* a 4-atom Pd cluster on bare RuAl(110), lowest form found, unreacted with the surface: RPBE (remark: the same calculation in r2SCAN+rVV10 missed its lab check) −E$_{form}$ per atom of the adsorbed cluster, relative to isolated adatoms (positive = stable) 0.05 eV, E_(N−1) + E$_1$ − E$_N$ (adsorbed clusters and isolated adatom) 0.13 eV, average binding energy per atom of the supported cluster, free-atom reference (positive = bound) 3.31 eV, fragmentation energy into adsorbed clusters of 2 and 2 atoms 0.19 eV
* Bi3 adsorbed on single-layer 1T-SnS$_2$, lowest-energy structure found, unreacted with the surface: r²SCAN+rVV10 (remark: this method missed its lab check; the intact adatom is only metastable) −E$_{form}$ per atom of the adsorbed cluster, relative to isolated adatoms (positive = stable) 1.24 eV, E_(N−1) + E$_1$ − E$_N$ (adsorbed clusters and isolated adatom) 2.31 eV
* Ti2 adsorbed on single-layer 1T-PtSe$_2$, most stable isomer identified, with any surface reaction: DFT-PBEsol (remark: the same calculation in r2SCAN+rVV10 missed its lab check; an atom lies within the surface; it reacts with the surface, and a lower structure may well be missing) −E$_{form}$ per atom of the adsorbed cluster, relative to isolated adatoms (positive = stable) 0.25 eV, formation energy per atom with respect to bulk metal -0.63 eV, average binding energy per atom of the supported cluster, free-atom reference (positive = bound) 6.46 eV
* 6-atom iron nucleus on the clean RuO$_2$(110) surface, lowest-energy structure found, unreacted with the surface: RPBE (remark: the same calculation in r2SCAN+rVV10 missed its lab check; rests on an intact structure that is metastable against reacting with the surface; the slab's magnetism may be an artefact) −E$_{form}$ per atom of the adsorbed cluster, relative to isolated adatoms (positive = stable) 0.16 eV, E_(N−1) + E$_1$ − E$_N$ (adsorbed clusters and isolated adatom) -0.02 eV, formation energy per atom with respect to bulk metal 0.77 eV, average binding energy per atom of the supported cluster, free-atom reference (positive = bound) 3.50 eV, fragmentation energy into adsorbed clusters of 4 and 2 atoms 0.39 eV, fragmentation energy into adsorbed clusters of 3 and 3 atoms 0.41 eV
* a 4-atom Mn cluster on monolayer MoTe2, lowest form found, unreacted with the surface: r²SCAN+rVV10 (remark: this method missed its lab check; an atom lies within the surface; includes the cost of raising sunken adatoms to the surface; rests on an intact structure that is metastable against reacting with the surface) −E$_{form}$ per atom of the adsorbed cluster, relative to isolated adatoms (positive = stable) -0.83 eV, E_(N−1) + E$_1$ − E$_N$ (adsorbed clusters and isolated adatom) -0.32 eV
* a 4-atom Zn cluster on α-cristobalite SiO2(101) with 2.4 OSiMe3 and 2.4 OH per nm², lowest form found, unreacted with the surface: HSE06+D3(BJ)//r²SCAN+rVV10 (remark: the same calculation in r2SCAN+rVV10 missed its lab check; an atom lies within the surface; includes the cost of raising sunken adatoms to the surface) −E$_{form}$ per atom of the adsorbed cluster, relative to isolated adatoms (positive = stable) -0.04 eV
* a 2-atom Co cluster on β-Si3N4(0001) with 6.0 Si-H and 6.0 NH per nm², lowest form found, including any reaction with the surface: rev-vdW-DF2 (remark: the same calculation in r2SCAN+rVV10 missed its lab check; it reacts with the surface, and a lower structure may well be missing) −E$_{form}$ per atom of the adsorbed cluster, relative to isolated adatoms (positive = stable) 0.72 eV, formation energy per atom with respect to bulk metal 2.34 eV, average binding energy per atom of the supported cluster, free-atom reference (positive = bound) 2.83 eV
* Re_3/ML-MoS$_2$ (ML = monolayer), lowest-energy structure found, unreacted with the surface: r²SCAN+rVV10 (remark: this method missed its lab check; the intact adatom is only metastable; rests on an intact structure that is metastable against reacting with the surface) −E$_{form}$ per atom of the adsorbed cluster, relative to isolated adatoms (positive = stable) 2.15 eV
* a 2-atom Mg cluster on hydroxylated monoclinic HfO2(-111), with 2.3 terminal OH and 2.3 bridging OH per nm², lowest form found, unreacted with the surface: DFT-PBEsol (remark: the same calculation in r2SCAN+rVV10 missed its lab check; may include a change of the surface itself) −E$_{form}$ per atom of the adsorbed cluster, relative to isolated adatoms (positive = stable) 0.22 eV, E_(N−1) + E$_1$ − E$_N$ (adsorbed clusters and isolated adatom) 0.44 eV, formation energy per atom with respect to bulk metal 0.84 eV, average binding energy per atom of the supported cluster, free-atom reference (positive = bound) 0.87 eV
* 2-atom Ti nucleus on an Ag(111) substrate, lowest-energy structure found, unreacted with the surface: DFT-PBEsol (remark: the same calculation in r2SCAN+rVV10 missed its lab check) −E$_{form}$ per atom of the adsorbed cluster, relative to isolated adatoms (positive = stable) 0.74 eV, E_(N−1) + E$_1$ − E$_N$ (adsorbed clusters and isolated adatom) 1.49 eV, formation energy per atom with respect to bulk metal 1.99 eV, average binding energy per atom of the supported cluster, free-atom reference (positive = bound) 3.83 eV
* Zn_6 on clean β-Mo$_2$N(001), lowest-energy structure found, unreacted with the surface: RPBE (remark: the same calculation in r2SCAN+rVV10 missed its lab check) −E$_{form}$ per atom of the adsorbed cluster, relative to isolated adatoms (positive = stable) 0.12 eV, E_(N−1) + E$_1$ − E$_N$ (adsorbed clusters and isolated adatom) 0.04 eV, formation energy per atom with respect to bulk metal -0.21 eV, average binding energy per atom of the supported cluster, free-atom reference (positive = bound) 0.95 eV, fragmentation energy into adsorbed clusters of 4 and 2 atoms 0.78 eV, fragmentation energy into adsorbed clusters of 3 and 3 atoms 0.75 eV
* Rh 2-mer on clean Ge(100) reconstructed p(2×2) with buckled dimers, most stable isomer identified, with any surface reaction: r²SCAN+rVV10 (remark: this method missed its lab check; an atom lies within the surface; the lowest form lies wholly beneath the top layer; it reacts with the surface, and a lower structure may well be missing) −E$_{form}$ per atom of the adsorbed cluster, relative to isolated adatoms (positive = stable) -0.33 eV, formation energy per atom with respect to bulk metal 0.07 eV
* a 6-atom Re cluster on Cu(100), lowest form found, unreacted with the surface: DFT-PBEsol (remark: the same calculation in r2SCAN+rVV10 missed its lab check) −E$_{form}$ per atom of the adsorbed cluster, relative to isolated adatoms (positive = stable) 2.71 eV, E_(N−1) + E$_1$ − E$_N$ (adsorbed clusters and isolated adatom) 3.04 eV, formation energy per atom with respect to bulk metal 2.12 eV, average binding energy per atom of the supported cluster, free-atom reference (positive = bound) 6.67 eV, fragmentation energy into adsorbed clusters of 4 and 2 atoms 2.72 eV, fragmentation energy into adsorbed clusters of 3 and 3 atoms 5.00 eV
* cluster of 4 manganese atoms on a bare (10$\bar{1}$0)-oriented wurtzite ZnO substrate, lowest-energy structure found, unreacted with the surface: r²SCAN+rVV10 (remark: this method missed its lab check; the intact adatom is only metastable; rests on an intact structure that is metastable against reacting with the surface) −E$_{form}$ per atom of the adsorbed cluster, relative to isolated adatoms (positive = stable) 0.19 eV, E_(N−1) + E$_1$ − E$_N$ (adsorbed clusters and isolated adatom) 0.32 eV
* 6-atom Zn cluster on H-covered Si(100)-(2×1), each dimer atom bearing one H, lowest-energy structure found, unreacted with the surface: DFT-PBEsol (remark: the same calculation in r2SCAN+rVV10 missed its lab check; a larger cell may hold a lower, longer shape; rests on an intact structure that is metastable against reacting with the surface) −E$_{form}$ per atom of the adsorbed cluster, relative to isolated adatoms (positive = stable) 0.24 eV, E_(N−1) + E$_1$ − E$_N$ (adsorbed clusters and isolated adatom) 0.23 eV, formation energy per atom with respect to bulk metal 0.98 eV, average binding energy per atom of the supported cluster, free-atom reference (positive = bound) 0.61 eV, fragmentation energy into adsorbed clusters of 4 and 2 atoms 0.32 eV, fragmentation energy into adsorbed clusters of 3 and 3 atoms 0.26 eV
* 5-atom Ta nucleus on a Pt(111) substrate, lowest-energy structure found, unreacted with the surface: r²SCAN+rVV10 (remark: this method missed its lab check; rests on an intact structure that is metastable against reacting with the surface; the program warned about an electronic state) −E$_{form}$ per atom of the adsorbed cluster, relative to isolated adatoms (positive = stable) -0.48 eV, E_(N−1) + E$_1$ − E$_N$ (adsorbed clusters and isolated adatom) -0.36 eV, formation energy per atom with respect to bulk metal 0.47 eV, average binding energy per atom of the supported cluster, free-atom reference (positive = bound) 7.83 eV, fragmentation energy into adsorbed clusters of 3 and 2 atoms 0.17 eV
* 3-atom copper nucleus on the clean GaAs(110) surface, lowest-energy structure found, unreacted with the surface: r²SCAN+rVV10 (remark: this method missed its lab check; the intact adatom is only metastable) −E$_{form}$ per atom of the adsorbed cluster, relative to isolated adatoms (positive = stable) 0.50 eV
* Ag_3 on clean C54 TiSi$_2$(001), most stable isomer identified, with any surface reaction: RPBE (remark: the same calculation in r2SCAN+rVV10 missed its lab check; may include a change of the surface itself; it reacts with the surface, and a lower structure may well be missing; the thin slab distorts; the surface is metastable, as it has a lower form) −E$_{form}$ per atom of the adsorbed cluster, relative to isolated adatoms (positive = stable) -0.15 eV, formation energy per atom with respect to bulk metal 0.15 eV, average binding energy per atom of the supported cluster, free-atom reference (positive = bound) 1.87 eV
* 2-atom Pd nucleus on an Ir(111) substrate, lowest-energy structure found, unreacted with the surface: DFT-PBEsol (remark: the same calculation in r2SCAN+rVV10 missed its lab check) −E$_{form}$ per atom of the adsorbed cluster, relative to isolated adatoms (positive = stable) 0.10 eV, E_(N−1) + E$_1$ − E$_N$ (adsorbed clusters and isolated adatom) 0.21 eV, formation energy per atom with respect to bulk metal 0.37 eV, average binding energy per atom of the supported cluster, free-atom reference (positive = bound) 4.07 eV
* cluster of 6 antimony atoms on adsorbate-free CoSi$_2$(111) whose surface is a Si-Co-Si trilayer, lowest-energy structure found, unreacted with the surface: r²SCAN+rVV10 (remark: this method missed its lab check; a larger cell may hold a lower, longer shape) −E$_{form}$ per atom of the adsorbed cluster, relative to isolated adatoms (positive = stable) -0.59 eV, E_(N−1) + E$_1$ − E$_N$ (adsorbed clusters and isolated adatom) -1.52 eV, average binding energy per atom of the supported cluster, free-atom reference (positive = bound) 3.42 eV, fragmentation energy into adsorbed clusters of 4 and 2 atoms -1.97 eV, fragmentation energy into adsorbed clusters of 3 and 3 atoms -2.48 eV
* 3-atom rhenium nucleus on the clean GaN(10$\bar{1}$0) surface, lowest-energy structure found, unreacted with the surface: r²SCAN+rVV10 (remark: this method missed its lab check; rests on an intact structure that is metastable against reacting with the surface) −E$_{form}$ per atom of the adsorbed cluster, relative to isolated adatoms (positive = stable) 1.50 eV, E_(N−1) + E$_1$ − E$_N$ (adsorbed clusters and isolated adatom) 2.02 eV
* a 4-atom Nb cluster on monolayer MoSe2, lowest form found, unreacted with the surface: r²SCAN+rVV10 (remark: this method missed its lab check) −E$_{form}$ per atom of the adsorbed cluster, relative to isolated adatoms (positive = stable) 1.80 eV, E_(N−1) + E$_1$ − E$_N$ (adsorbed clusters and isolated adatom) 2.61 eV, formation energy per atom with respect to bulk metal 2.79 eV, average binding energy per atom of the supported cluster, free-atom reference (positive = bound) 3.97 eV